Al4InPAs4 [Cm], (010) surface plane, 8.1 Å thick layer
functional: HSE06 hybrid DFT
calculated min. direct gap: 2.130 eV

HgS [P4_2/mnm], (101) surface plane, 14.4 Å thick layer
functional: DFT-LDA
E_vac − E_VBM: 5.94 eV
experiment: HgS (phase not stated): ionisation energy = 5.9 eV (photoelectric threshold)

Mg8LaZn4 [I4/mmm]
functional: r2SCAN meta-GGA
a-axis length: 9.760 Å
c lattice constant: 5.548 Å

AlB2-type NbB2 [P6/mmm], neutral hydrogen in an interstitial position (H_i), Nb-rich limit, 24-atom supercell
functional: AM05
remark: doubtful: it includes the strain energy of another functional's geometry
defect formation enthalpy ΔHf: 2.07 eV

CoCaF4 [I4_1/a], (001) surface plane, 10.9 Å thick layer
functional: HISS
calculated band-gap energy: 6.56 eV

AuCuSeS3 [P21/m], (001) surface, 22.9 Å film
functional: PET-MAD-S 1.6 (machine-learned potential)
surface energy σ: 0.21 J m-2

CuLa3 [Imm2], (100) surface plane, 9.0 Å thick layer
functional: WC
remark: doubtful: it includes the strain energy of another functional's geometry
surface energy σ: 1.13 J m-2

FeSi2 [Cmce], zirconium dopant on an iron site (ZrFe) (site 2 of 2), sublattice concentration 1/16
functional: MACE-MPA-0 (machine-learned potential)
energy of substitution: 2.26 eV

Mo3TaTi [Fmm2], (010) surface plane, 6.8 Å thick layer
functional: HSE06 hybrid DFT
remark: doubtful: the average over energy may be far from the value at the Fermi level itself, and can even change the other way
mean density of states in a window of roughly ±0.2 eV centred on EF: 0.762 states/eV per atom

V3NbTe8 [R-3m], nanosheet, 1L nanosheet
functional: BEEF-vdW
mean density of states in a window of roughly ±0.2 eV centred on EF: 0.583 states/eV per atom
spin polarization around the Fermi energy: 39.25 %
largest atomic spin magnetic moment: 1.256 Bohr magnetons

Ga4TeSeS2, neutral Ga vacancy (next to 1 Ga, 2 S and 1 Se) in a sheet, 32-atom cell, from the pure elements
functional: r2SCAN meta-GGA
remark: doubtful: it includes the strain energy of another functional's geometry
defect formation enthalpy ΔHf: 3.01 eV

Cu2CaSiS4 [I-42m], neutral argon in an interstitial position (Ar_i), 32-atom supercell
functional: r2SCAN meta-GGA
maximum host-atom displacement: 1.818 Å

WV2TiN2 [Imm2], (010) surface plane, 8.4 Å thick layer
functional: HSE06 hybrid DFT
remark: doubtful: it includes the strain energy of another functional's geometry
surface energy σ: 2.13 J m-2

Nb6C3N [R3], P substituting for C (site 1 of 3), 1 in 12
functional: PET-MAD-S 1.6 (machine-learned potential)
energy of substitution: 1.02 eV

Al2MgBa2As4 [P-1], sodium dopant on a magnesium site (NaMg), sublattice concentration 1/4
functional: r2SCAN meta-GGA
energy of substitution: 0.67 eV

Sr4RbCs3Sb4 [I4mm]
functional: DFT (PBEsol)
bulk modulus B0: 16 GPa